Calculated properties

Within HSE06 ΔSCF on r2SCAN+rVV10 geometries, a C atom (in C10H31N5Ta; bonded to 3 H and N; one of 10 alike) of reacted Ta(NMe2)5 (turned into C10H31N5Ta (with H from the slab, on O)) on ZrO<sub>2</sub>(-111) (monoclinic, hydroxylated, bridging OH at 4.5 nm⁻²) (θ = 0.75 nm⁻²) (remark: its lab check passed, but had no case like this; other products may be lower) is found to have a C 1s binding energy (referenced to the vacuum level of the adsorbate-free surface, calibrated to one measured line) of 290.45 eV. Within PBEsol ΔSCF on r2SCAN+rVV10 geometries, a C atom (in C2H5OSb; bonded to 2 H, O and C) of the adsorbed product of the step O-Sb(OEt)2* + H → O-Sb(OEt)* + EtOH (earlier: Sb(OEt)3 binds at O-H and loses OEt as EtOH) on α-cristobalite SiO2(101) with 4.9 single silanols per nm² (coverage 0.61 per nm²) (remark: its lab check passed, but had no case like this; the product may have lower forms; less sure, as electrons probably drifted into a level that the hole pulls down) is found to have a C 1s binding energy (referenced to the vacuum level of the adsorbate-free surface, calibrated to one measured line) of 291.61 eV. A C atom (bonded to 3 H and Ga; one of 3 alike) of intact adsorbed GaMe3 on clean anatase TiO<sub>2</sub>(101) (θ = 0.86 nm⁻²) was studied in PBEsol ΔSCF on r2SCAN+rVV10 geometries (remark: its lab check passed, but had no case like this), where its C 1s binding energy (referenced to the vacuum level of the adsorbate-free surface, calibrated to one measured line) equals 288.39 eV. A C atom (in C2H5Zn; bonded to 2 H, C and Zn) of reacted ZnEt2 (split into C2H5Zn (on O) and C2H5 (on Al)) on bare amorphous Al2O3 (coverage 0.90 per nm²) was studied in r2SCAN ΔSCF on r2SCAN+rVV10 geometries (remark: its lab check passed, but had no case like this; one small patch, and a learned potential made the glass; other products may be lower), where its C 1s binding energy (referenced to the vacuum level of the adsorbate-free surface, calibrated to one measured line) equals 289.33 eV. A C atom (in C10H14IrO4; bonded to H and 2 C; one of 2 alike) of the adsorbed product of the step O-H* + Ir(acac)3 → O-Ir(acac)2* + Hacac on hydroxylated (-111) surface of monoclinic HfO<sub>2</sub> with 2.3 terminal and 2.3 bridging OH groups per nm² (θ = 0.76 nm⁻²) was studied in HSE06 ΔSCF on r2SCAN+rVV10 geometries (remark: its lab check passed, but had no case like this; the product may have lower forms), where its C 1s binding energy (referenced to the vacuum level of the adsorbate-free surface, calibrated to one measured line) equals 289.44 eV. A C atom (in C11H20O2; bonded to 2 C and O) of reacted 2,2,6,6-tetramethyl-3,5-heptanedione (enol) (inserted into a surface Si-N bond) on amorphous Si3N4 with 4.3 NH2 and 4.3 NH per nm² (coverage 0.43 per nm²) was studied in r2SCAN ΔSCF on r2SCAN+rVV10 geometries (remark: its lab check passed, but had no case like this; one small patch, and a learned potential made the glass; the surface is metastable, as it has a lower form; other products may be lower), where its C 1s binding energy (referenced to the vacuum level of the adsorbate-free surface, calibrated to one measured line) equals 290.14 eV. Within PBEsol ΔSCF on r2SCAN+rVV10 geometries, a C atom (in CF2; bonded to 2 F, and to 2 Si of the surface) of reacted CF2 (inserted into a surface Si-Si bond) on F-terminated Si(100)-(2×1) (one F per dimer atom) (θ = 0.85 nm⁻²) (remark: other products may be lower) is found to have a C 1s binding energy (referenced to the vacuum level of the adsorbate-free surface, calibrated to one measured line) of 293.60 eV. Within r2SCAN ΔSCF on r2SCAN+rVV10 geometries, a C atom (in C4H10AlO; bonded to 3 H and Al) of the adsorbed product of the step O-H* + AlMe2(OiPr) → O-AlMe(OiPr)* + CH4 on hydroxylated wurtzite ZnO(0001) (5.6 bridging OH/nm²) (θ = 0.92 nm⁻²) (remark: its lab check passed, but had no case like this; the slab has an unscreened polarization field; the slab's own field lowers the top's lines by roughly 0.2 eV against the substrate's; the product may have lower forms) is found to have a C 1s binding energy (referenced to the vacuum level of the adsorbate-free surface, calibrated to one measured line) of 286.68 eV. Within r2SCAN ΔSCF on r2SCAN+rVV10 geometries, a C atom (in C2H5Zn; bonded to 3 H and C) of the adsorbed product of the step ZnEt2 → ZnEt* + Et* on O-covered W(110) (0.50 ML, threefold sites, 2×1) (θ = 0.88 nm⁻²) (remark: its lab check passed, but had no case like this; the product may have lower forms) is found to have a BE(C 1s) relative to the Fermi edge with single-line experimental calibration of 284.24 eV. Within r2SCAN ΔSCF on r2SCAN+rVV10 geometries, a C atom (bonded to H and 2 C, and to Ge of the surface) of intact adsorbed RuCp2 on bare Ge(100) in the p(2×2) buckled-dimer reconstruction (θ = 0.78 nm⁻²) (remark: its lab check passed, but had no case like this; partly dissociated, with a bond stretched by over 18%) is found to have a C 1s binding energy (referenced to the vacuum level of the adsorbate-free surface, calibrated to one measured line) of 288.97 eV. Within r2SCAN ΔSCF on r2SCAN+rVV10 geometries, a C atom (bonded to O and 2 Co; one of 2 alike) of intact adsorbed Co2(CO)8 on pristine Cu(111) (θ = 1.14 nm⁻²) (remark: its lab check passed, but had no case like this; at best metastable, as a reacted form is lower) is found to have a BE(C 1s) relative to the Fermi edge with single-line experimental calibration of 285.91 eV. A C atom (in CH2; bonded to 2 H, and to 3 Rh of the surface) of the adsorbed product of the step Me* → CH2* + H* (earlier: Me is adsorbed alone) on pristine Rh(111) (θ = 1.01 nm⁻²) was studied in r2SCAN ΔSCF on r2SCAN+rVV10 geometries (remark: the product may have lower forms), where its BE(C 1s) relative to the Fermi edge with single-line experimental calibration equals 283.62 eV. A C atom (in C2H6Ga; bonded to 3 H and Ga; one of 2 alike) of the adsorbed product of the step N-H* + GaMe3 → N-GaMe2* + CH4 on (111) surface of TiN with a full NH overlayer where the next nitrogen layer would lie (θ = 1.08 nm⁻²) was studied in r2SCAN ΔSCF on r2SCAN+rVV10 geometries (remark: its lab check passed, but had no case like this; an idealized termination; the product may have lower forms; the hole is probably overscreened in this small cell), where its BE(C 1s) relative to the Fermi edge with single-line experimental calibration equals 284.48 eV.